Simulation summary

all-amorphous HfO2-on-In2O3 stack, O atom (bonded to 2 Hf at 2.06 to 2.13 Å and 1 La at 2.24 Å; bonded to the added La; 2.8 Å into the amorphous HfO2 from the interface) at an O vacancy with 2 La in place of 2 Hf beside it (charge 0; 1.6 Å into the amorphous HfO2 from the interface) in a stack | HSE06 (remark: one small model of the interface; includes a wider rearrangement of the stack) | ground-state IAO charge of O -0.70 e
amorphous 10:1:1 indium-gallium-zinc oxide, O atom (neighbours In at 2.14 Å (which has 5 O), In at 2.15 Å (5 O), In at 2.26 Å (6 O), In at 2.40 Å (5 O); 2.37 Å from the defect) at an O vacancy (charge +2; the missing O was bonded to 4 In; nearest metals In at 2.1 Å, In at 2.2 Å, In at 2.5 Å, In at 2.6 Å and Zn at 3.4 Å), convolved with a 1 eV broadening function, energies calibrated on the observed peak of ZnO | r²SCAN with half a core hole (remark: such values missed their lab check; a learned potential made the glass) | O K-edge onset energy (σ = 0.25 Mb) 530.82 eV | O K-edge XAS intensity-weighted average energy (IWAE, 528–548 eV) 538.21 eV | position of the 1st of 3 absorption peaks at the O K edge 533.6 eV | energy of the 2nd of 3 peaks in the O K-edge XANES 538.6 eV | E_peak (O K-edge absorption, peak 3 of 3) 543.4 eV
silicon(IV) oxide (P41212, No. 92), α-cristobalite type, uniaxial-stress tension in the [100] direction, remaining stresses relaxed | r2SCAN | deformation energy ΔE at 32.5% strain in tension 501.9 meV atom⁻¹ | deformation energy ΔE at 35% strain in tension 588.1 meV atom⁻¹ | deformation energy ΔE at 36.7% strain in tension 648.8 meV atom⁻¹ | deformation energy ΔE at 37.1% strain in tension 665.4 meV atom⁻¹ | deformation energy ΔE at 37.5% strain in tension 679.1 meV atom⁻¹ | deformation energy ΔE at 38.1% strain in tension 701.6 meV atom⁻¹
rock-salt PbSe (Fm-3m), interstitial Ru | HSE06 (remark: a lower state may be missing; spin-orbit coupling matters here, and is left out; less sure for a partly filled d or f shell; this method missed its lab check) | (1+/0) charge transition level above the VBM 0.70 eV | (1+/0) charge transition level below the CBM 0.02 eV
amorphous oxide of Ga and Zn in the atomic ratio 1:2, Zn atom (bonded to 4 O; 3.65 Å from the defect) at interstitial H (charge -1; as H on metal; nearest metals Zn at 1.7 Å, Zn at 1.8 Å, Zn at 1.9 Å, Zn at 2.6 Å and Zn at 3.3 Å) | LAK on r²SCAN geometries (remark: such values missed their lab check; a learned potential made the glass; usually not the lowest form at this charge) | QCC C_Q for Zn-67 24.0 MHz
Si2H6* dissociating to SiH3SiH2* + H* on Ir(111) at 2.5 Me-amd/nm², 1.61 nm² cell, Me-amd: N,N'-dimethylacetamidinate | optB88-vdW//rev-vdW-DF2 (remark: the same calculation in rev-vdW-DF2 missed its lab check on clean surfaces' barriers; it may split as it lands; the saddle is mainly another motion than the bond's breaking; further bonds break past the saddle) | transition-state energy relative to the adsorbed reactant 0.34 eV
zinc-blende Si0.5Ge0.5 (F-43m, No. 216), Mn incorporated on the Si sublattice, an ordered alloy, charge -1, spin 2, about Cs symmetry, nucleus: Mn with 4 Ge at 2.46 to 2.52 Å, part of the defect and with the most spin | HSE06 (remark: transition-metal guests' couplings missed their lab check; may be spin-contaminated; the orbital term is left out, and may be large) | A_iso(⁵⁵Mn) -50.8 MHz | ⁵⁵Mn dipolar HFC constant (A∥ − A_iso)/2 -10.2 MHz
amorphous In-Ga-Zn oxide (In:Ga:Zn = 3:1:1), O atom (bonded to 2 In and 1 Ga; 1.63 Å from the defect) at interstitial H (charge +1; as a hydroxyl; nearest metals In at 2.6 Å, Ga at 2.7 Å, In at 2.7 Å, In at 2.8 Å and In at 2.8 Å) | r2SCAN (remark: not checked against measurements; a learned potential made the glass; without the cell's charged background, about 0.2 eV higher per unit of positive charge; with the core hole its sign may differ) | O 1s binding energy shift in the initial-state approximation, relative to the O mean in the pristine film 0.01 eV | O 1s binding energy shift without final-state effects, relative to the same atom in the absence of the defect 0.30 eV